## Hf₃GaSi₂ (Cmcm), (1 1 3) face
r2SCAN results
work function: 4.3 eV

## TiTaAl₂ (Pmmn), (1 2 1) face
r2SCAN results
work function: 4.3 eV

## Ir₂Si (Pnma), (0 0 1) face
r2SCAN results
work function: 5.0 eV

## HfMo7 (C2/m), (011) surface
r2SCAN results
work function: 4.5 eV

## Ru₂TiSi (Fm-3m), (1 1 0) face
r2SCAN results
work function: 4.4 eV

## ZrInAl₂ (I4/mmm), (1 1 2) face
r2SCAN results
work function: 3.9 eV

## CoPt₂Sn₃ (P6₃/mmc), (11-20) face
r2SCAN results
work function: 4.6 eV

## Sr₂CrWO₆ double perovskite (I4/m), (1 0 1) face
r2SCAN results
work function: 2.9 eV